Simulation summary

substitutional As on a Si site at the C54 TiSi2(001)/N-terminated wurtzite AlN(000-1) coincidence interface, energetically preferred site, 0.79 nm² of interface per solute atom, supercell of 4:9 surface unit cells, rotated 0.1°, strain on AlN 2.5% and 1.9%, cell setting with a shortest and c longest by DFT (r2SCAN) (remark: an idealized interface, with no sites tried inside the AlN) => closest As-Ti separation at the solute atom 2.41 Å, closest As-Si separation at the solute atom 2.62 Å, Bader charge on the As solute atom -1.06 e, arsenic solute atomic volume from Voronoi analysis 15.1 Å^3
Si–Si hydrolysis of SiH(SiH3)F-SiH3 (silicon cluster model, aqueous, NH3-assisted), plus 3 explicit H2O, etchant conc. 1 M, proceeding associatively by B3LYP-D4/C-PCM (remark: this method missed its lab check) => ΔG at 25 °C from the lower to the upper of the two points defining the ωB97M-V barrier 61.1 kJ mol⁻¹
second transition state in the aqueous cleavage of the Si-H bond of SiH(NH2)2-H (a cluster model of hydrogen-rich nitride or polysilazane) by HF, 3 further explicit waters, etchant at 1 mol/L, associative path; at this point: Si-O forms and 2 H transfers by B3LYP-D4/C-PCM => Si(central)–H(leaving) bond length 1.478 Å, magnitude of the imaginary vibrational frequency 111 cm-1, length of the forming Si–O bond 2.677 Å, angle between the forming bond and the leaving-group bond 71 °
reaction Ru(CH2CHCHCH2)(PhEt)* → Ru(CH2CHCCH2)(PhEt)* + H* on Ru(10-15) precovered with 1.2 PhEt per nm², 1.69 nm² cell, PhEt: ethylbenzene by r2SCAN+rVV10//rev-vdW-DF2 (remark: the same calculation in rev-vdW-DF2 missed its lab check on clean surfaces' barriers) => saddle-point energy with respect to the gaseous reactant -4.80 eV
IrAl in Pm-3m, No. 221, vacancy-mediated gold diffusion, on the Al sublattice, in a pair with one Al vacancy by optB86b-vdW on r2SCAN geometries (remark: the same calculation in r2SCAN missed its lab check; may not be converged with the cell's size) => activation energy of diffusion at a fixed vacancy concentration 2.48 eV
vapor-phase SiF2 insertion into a bond of SiH(CH3)3 producing CH3SiH(CH3)SiF2CH3 by PW6B95-D3(BJ)//ωB97X-D3(BJ) (remark: the same calculation in ωB97M-V missed its lab check on activation energies) => Δ‡H at 298 K (singlet PES, referenced to separated reactants) 116.3 kJ mol⁻¹
monoclinic HfO2 in P21/c, C on O's site next to Sc on Hf's site, charge +1, spin 1, on the O site with 3 Hf at a mean 2.08 Å, about C1 symmetry, nucleus: Hf with 6 O at 2.04 to 2.27 Å and 1 C at 2.46 Å, 2.46 Å from the atom with the most spin by r2SCAN on HSE06 geometries (remark: the ground state is unsure; the isotropic part lacks core polarization) => A_iso(¹⁷⁷Hf) 46.8 MHz, ¹⁷⁷Hf anisotropic hyperfine parameter b (A∥ = a + 2b) 4.37 MHz
hafnium zirconate (HfZrO4) in Pc, No. 7, lanthanum–silicon defect pair (LaHf–SiHf), polar orthorhombic phase, Hf and Zr in alternate (001) planes, charge 0, spin 1/2, about C1 symmetry, nucleus: Zr with 7 O at 2.06 to 2.33 Å, 2.17 Å from the atom with the most spin by DD-PBE0 on HSE06 geometries (remark: a lower, rearranged state exists; the isotropic part is numerically unsure by about 3 MHz; the isotropic part lacks core polarization) => isotropic ⁹¹Zr HFCC -0.13 MHz
pentatungsten trisilicide (W5Si3) in I4/mcm, No. 140, W5Si3-type phase, under pure shear stress on (010) along [001] by DFT (PBEsol) (remark: the same calculation in r2SCAN missed its lab check) => ideal shear strength (first maximum of the true stress) 17.4 GPa
amorphous Ga2O3 network, one Ne atom, at one cell's bottleneck, in a ring of 5 Ga and 5 O atoms, centred 1.47 Å from the nearest atom of the undisturbed glass, closest contact Ne to O 2.34 Å, at the transition state by r2SCAN+rVV10 (remark: a learned potential made the glass; bonds of the glass change) => net Bader charge of the neon atom -0.06 e, largest single-atom displacement of the glass network 1.30 Å, strain energy stored in the glass 1.16 eV
SiH2Cl2(ads) → SiHCl2(ads) + H(ads) on Me-amd-precovered (1.9 nm⁻²) Ni/Si-terminated NiSi(111), 1.54 nm² cell, Me-amd: N,N'-dimethylacetamidinate by harmonic transition-state theory on RPBE//rev-vdW-DF2 (remark: the layer rearranges into a higher form than its reference, and a lower one may exist; the barrier may be too high, as the path starts above the reactants' lowest state; the search may have missed a lower arrangement of the layer; the saddle is mainly another motion than the bond's breaking) => base-10 logarithm of the per-site reverse rate constant in s⁻¹ at 300 °C and unit coverages 0.1
hydroxylated α-Al2O3(0001) slab carrying 15.3 bridging OH groups per square nanometer of surface, C atom (in C2H7NSi; bonded to 3 H and N; one of 2 alike) of the adsorbed product of the step O-H* + O-SiH(NMe2)2* → (O)2SiH(NMe2)* + HNMe2 (earlier: SiH(NMe2)3 binds at O-H and loses NMe2 as HNMe2), surface concentration Γ = 0.73 nm⁻² by PBEsol ΔSCF on r2SCAN+rVV10 geometries (remark: its lab check passed, but had no case like this; the product may have lower forms) => C 1s core ionization energy (relative to the vacuum level of the surface with no adsorbate, calibrated using one experimental peak) 289.73 eV
rhombohedral LaAlO3 in R-3c, vanadium (V, which isn't a vacancy) on Al's site, in its lowest form at each charge by DD-r2SCAN (remark: rough, as the host's stress is far from linear; not checked against measurements) => ∂(ε(+1/0) − E_VBM)/∂P 19 meV/GPa, d[E_C − ε(+1/0)]/dP -28 meV/GPa
wurtzite aluminium nitride, oxygen–hydrogen defect pair (O_N–H_i), μ_tot(q = +1) = 1 μB, μ_tot(q = 0) = 0 μB by HISS + one-dimensional multiphonon theory with HSE06 coupling (remark: one charge is never the lowest (negative U); such values missed their lab check badly, and real capture can be far faster) => direct nonradiative multiphonon hole capture cross section at room temperature, initial charge state 0 1.1e-15 cm²
GaN(10-10), with one OH on each top Ga and one H on each top N, after adsorbing 8.1 HF per nm², 0.99 nm² cell by r2SCAN+rVV10 (remark: a rebuilt layer, which a real surface needn't reach) => VBM of the upper half of the slab vs. vacuum -5.33 eV, lowest unoccupied eigenvalue of the upper half of the slab, aligned to the vacuum level -2.46 eV
interfacial V in the Mo(110)/Ti-TiN(111) coincidence interface (Ti-terminated TiN), solute on the most compressed Mo site, one per 0.98 nm², 14:13 cell match, 0.8° rotation, TiN strain 0.2% and -2.7% by DFT (r2SCAN) (remark: not checked against measurements; an idealized interface, with no sites tried inside the TiN) => solute segregation energy, referenced to a substitutional site in bulk Mo (negative values favour segregation) 0.07 eV